Computed values

[rev-vdW-DF2] SiF(CH3)2_ads on ruthenium (0001): smallest bond length between Si of the adsorbate and Ru of the surface = 2.40 angstrom, smallest bond length between F of the adsorbate and Ru of the surface = 2.39 angstrom, length of the longest C-Si bond within the adsorbed species = 1.91 angstrom, d(Si–F) in the adsorbate = 1.70 angstrom